DFT results

PBE+D3 run on ordered InSe0.5S0.5 (space group P-6m2, hexagonal) finished: computed E_g^dir = 0.431 eV
rVV10 run on ordered Sn0.5Ge0.5Se (space group Pmc21, orthorhombic), uniaxial [100] strain of -1.5% finished: cell parameter a = 4.020 angstrom, unit cell dimension b = 4.638 angstrom, lattice parameter c = 11.53 angstrom, crystallographic density D_x = 5.397 g/cm3, mean nearest-neighbour distance = 2.659 angstrom, minimum first-shell coordination distance d_min of Se = 2.592 angstrom